Simulation summary

Q: What does DFT (r2SCAN) give for Ag1 Ba1 Ga2 Sn1 [#44]?
A: The main component V_zz of the EFG tensor at Sn is -12.3 ×10²¹ V/m² and the asymmetry parameter of the electric field gradient at Sn is 0.03.

Task: estimate the DFT (r2SCAN) result for Lu1 Mo6 Se8 [#148].
Answer: main component V_zz of the EFG tensor at Lu -21.2 ×10²¹ V/m², asymmetry parameter of the electric field gradient at Lu 0.00, Lu quadrupolar coupling magnitude 1786 MHz, highest nuclear quadrupole resonance frequency of lutetium 383 MHz, main component V_zz of the EFG tensor at Mo 3.34 ×10²¹ V/m² and asymmetry parameter of the electric field gradient at Mo 0.84

Q: What does DFT (r2SCAN) give for Sc2 Y1 Zr2 [#127]?
A: The main component V_zz of the EFG tensor at Zr is -5.48 ×10²¹ V/m², the asymmetry parameter of the electric field gradient at Zr is 0.68, the Zr quadrupolar coupling magnitude is 23.3 MHz and the highest nuclear quadrupole resonance frequency of zirconium is 6.51 MHz.

Task: estimate the DFT (r2SCAN) result for Bi1 Cu1 O2 [#71].
Answer: main component V_zz of the EFG tensor at Bi -45.3 ×10²¹ V/m², asymmetry parameter of the electric field gradient at Bi 0.79, Bi quadrupolar coupling magnitude 462 MHz, highest nuclear quadrupole resonance frequency of bismuth 73.0 MHz, main component V_zz of the EFG tensor at Cu -9.62 ×10²¹ V/m² and asymmetry parameter of the electric field gradient at Cu 0.13

Task: estimate the DFT (r2SCAN) result for NiRuZnGa [Pmmm].
Answer: main component V_zz of the EFG tensor at Ga 5.47 ×10²¹ V/m², asymmetry parameter of the electric field gradient at Ga 0.91, Ga quadrupolar coupling magnitude 22.6 MHz and highest nuclear quadrupole resonance frequency of gallium 12.8 MHz

Task: estimate the DFT (r2SCAN) result for Mg2Rh5CuSi2 [P4/mbm].
Answer: main component V_zz of the EFG tensor at Mg -0.73 ×10²¹ V/m², asymmetry parameter of the electric field gradient at Mg 0.77, Mg quadrupolar coupling magnitude 3.51 MHz, highest nuclear quadrupole resonance frequency of magnesium 0.966 MHz, main component V_zz of the EFG tensor at Cu 0.38 ×10²¹ V/m² and asymmetry parameter of the electric field gradient at Cu 0.00

Q: What does DFT (r2SCAN) give for Cu3 Pd1 Sr4 [#25]?
A: The main component V_zz of the EFG tensor at Pd is 5.75 ×10²¹ V/m², the asymmetry parameter of the electric field gradient at Pd is 0.55, the Pd quadrupolar coupling magnitude is 91.8 MHz and the highest nuclear quadrupole resonance frequency of palladium is 26.2 MHz.

Q: What does DFT (r2SCAN) give for YPdAu2 [Fmmm]?
A: The main component V_zz of the EFG tensor at Y is 2.71 ×10²¹ V/m², the asymmetry parameter of the electric field gradient at Y is 0.04, the main component V_zz of the EFG tensor at Pd is 12.7 ×10²¹ V/m², the asymmetry parameter of the electric field gradient at Pd is 0.95, the Pd quadrupolar coupling magnitude is 203 MHz and the highest nuclear quadrupole resonance frequency of palladium is 54.1 MHz.

Q: What does r²SCAN+rVV10 give for Mn1 Pd1 Sb6 [#12]?
A: The main component V_zz of the EFG tensor at Mn is 1.15 ×10²¹ V/m², the asymmetry parameter of the electric field gradient at Mn is 0.05, the Mn quadrupolar coupling magnitude is 9.18 MHz, the highest nuclear quadrupole resonance frequency of manganese is 2.75 MHz, the main component V_zz of the EFG tensor at Pd is -1.02 ×10²¹ V/m² and the asymmetry parameter of the electric field gradient at Pd is 0.18.

Q: What does r²SCAN+rVV10 give for At2 Cl2 Nb1 [#71]?
A: The main component V_zz of the EFG tensor at Nb is -3.30 ×10²¹ V/m², the asymmetry parameter of the electric field gradient at Nb is 0.75, the Nb quadrupolar coupling magnitude is 25.5 MHz, the highest nuclear quadrupole resonance frequency of niobium is 4.05 MHz, the main component V_zz of the EFG tensor at Cl is 4.69 ×10²¹ V/m² and the asymmetry parameter of the electric field gradient at Cl is 0.23.

Q: What does DFT (r2SCAN) give for RbTe3O6F [R-3]?
A: The main component V_zz of the EFG tensor at F is -5.65 ×10²¹ V/m² and the asymmetry parameter of the electric field gradient at F is 0.00.

Task: estimate the DFT (r2SCAN) result for Co7 Nb2 [#69].
Answer: main component V_zz of the EFG tensor at Nb -2.81 ×10²¹ V/m², asymmetry parameter of the electric field gradient at Nb 0.08, Nb quadrupolar coupling magnitude 21.8 MHz and highest nuclear quadrupole resonance frequency of niobium 3.62 MHz